{"compound": "bare tungsten(110)", "system": "reaction Mo(NtBu)2(NMe2)2 → Mo(NtBu)2(NMe2)* + NMe2* (Mo(NtBu)2(NMe2)2 = bis(tert-butylimido)bis(dimethylamido)molybdenum) at a full inhibitor layer of 3-hexyne (bound by hexyne → C6H9* + ½ H2; 3.4 per nm²), 1.48 nm² supercell, gas pressure 10 Pa", "method": "transition-state theory on r2SCAN+rVV10", "remark": "not checked against measurements; a higher saddle may lie on the way; a product has no bond to the surface, and might desorb; with estimated vibrations", "log10 of the backward rate constant (s⁻¹) at 250 °C": 4.0}
{"compound": "a-HfO₂ with an OH site density of 6.7 sites/nm²", "system": "reaction O-H* + MoCl5 → O-MoCl4* + HCl at a full inhibitor layer of acetylacetone (enol) (bound by Hacac + OH* → C5H7O2* + H2O; 3.3 per nm²), less one molecule per cell,, 1.19 nm² supercell, gas pressure 10 Pa", "method": "transition-state theory on HSE06-D3(BJ)//r2SCAN+rVV10", "remark": "not checked against measurements; one patch of a glass that a learned potential made; with estimated vibrations", "log10 of the backward rate constant (s⁻¹) at 400 °C": 5.8, "log10 of the reaction probability per surface collision at 400 °C": -0.8}
{"compound": "clean TiN(100)", "system": "reaction Mo(NtBu)2(NMe2)2 → Mo(NtBu)2(NMe2)* + NMe2* (Mo(NtBu)2(NMe2)2 = bis(tert-butylimido)bis(dimethylamido)molybdenum) at a full inhibitor layer of 3-hexyne (bound by hexyne → C6H9* + ½ H2; 2.8 per nm²), less one molecule per cell,, 1.78 nm² supercell, gas pressure 10 Pa", "method": "transition-state theory on rev-vdW-DF2//r2SCAN+rVV10", "remark": "not checked against measurements; a product has no bond to the surface, and might desorb; from a constrained structure, not a true saddle; with estimated vibrations", "log10 of the backward rate constant (s⁻¹) at 250 °C": 4.5}
{"compound": "bare molybdenum(110)", "system": "reaction Mo(NMe2)4 → C8H23MoN4* + H* (by C-H scission; Mo(NMe2)4 = tetrakis(dimethylamido)molybdenum), 1.12 nm² supercell, gas pressure 10 Pa", "method": "transition-state theory on rev-vdW-DF2//r2SCAN+rVV10", "remark": "this method missed its lab check on sticking probabilities; other bonds change too; with estimated vibrations", "log10 of the backward rate constant (s⁻¹) at 250 °C": -3.3, "log10 of the reaction probability per surface collision at 250 °C": 0.0}
{"compound": "amorphous Si₃N₄ surface with 4.3 NH₂ nm⁻² and 4.3 NH nm⁻²", "system": "reaction [C4H10N]H* + RuO4 → [C4H10N]ORuO2(OH)* at a full inhibitor layer of butylamine (bound by BuNH2 → C4H11N*; 1.7 per nm²), 1.16 nm² supercell, gas pressure 10 Pa", "method": "transition-state theory on rev-vdW-DF2//r2SCAN+rVV10", "remark": "not checked against measurements; its edge-sharing tetrahedra may be unusually reactive; its electronic state is in doubt; one patch of a glass that a learned potential made; the slab has a lower form; with estimated vibrations", "log10 of the backward rate constant (s⁻¹) at 250 °C": -3.1, "log10 of the reaction probability per surface collision at 250 °C": -2.5}
{"compound": "amorphous SiO2 with 4.1 OH per nm²", "system": "reaction O-H* + GeCl4 → O-GeCl3* + HCl, 1.45 nm² cell, gas at 10 Pa", "method": "transition-state theory on rev-vdW-DF2//r2SCAN+rVV10", "remark": "this method missed its lab check on sticking probabilities; a higher saddle may lie on the way; one patch of a glass that a learned potential made; the slab has a lower form", "log10 of the backward rate constant (s⁻¹) at 250 °C": 6.1, "log10 of the reaction probability per surface collision at 250 °C": -9.0}
{"compound": "bare ruthenium(0001)", "system": "reaction Ru(chd)(CO)3 → Ru(chd)(CO)2* + CO* (Ru(chd)(CO)3 = tricarbonyl(1,3-cyclohexadiene)ruthenium) at a full inhibitor layer of butanal (bound by butanal → C4H7O* + ½ H2; 3.8 per nm²), 1.57 nm² supercell, gas pressure 10 Pa", "method": "transition-state theory on optB88-vdW//r2SCAN+rVV10", "remark": "not checked against measurements; a product has no bond to the surface, and might desorb; an unconfirmed saddle; with estimated vibrations", "log10 of the backward rate constant (s⁻¹) at 250 °C": -0.7}
{"compound": "a-Al₂O₃ with an OH site density of 7.2 sites/nm²", "system": "reaction W(CO)6 → W(CO)5* + CO, 1.11 nm² supercell, gas pressure 10 Pa", "method": "transition-state theory on ωB97M-V//r2SCAN+rVV10", "remark": "r2SCAN+rVV10 missed its lab check on sticking probabilities; one patch of a glass that a learned potential made; other bonds change too; the slab has a lower form", "log10 of the backward rate constant (s⁻¹) at 250 °C": 4.8, "log10 of the reaction probability per surface collision at 250 °C": -11.0}
{"compound": "bare copper(111)", "system": "reaction HfCp(NMe2)3 → C11H22HfN3* + H* (by C-H scission; HfCp(NMe2)3 = (cyclopentadienyl)tris(dimethylamido)hafnium) at a full inhibitor layer of aniline (bound by aniline → C6H6N* + ½ H2; 5.4 per nm²), less one molecule per cell,, 1.48 nm² supercell, gas pressure 10 Pa", "method": "transition-state theory on optB88-vdW//r2SCAN+rVV10", "remark": "not checked against measurements; a product has no bond to the surface, and might desorb; an unconfirmed saddle; with estimated vibrations", "log10 of the backward rate constant (s⁻¹) at 250 °C": -3.0}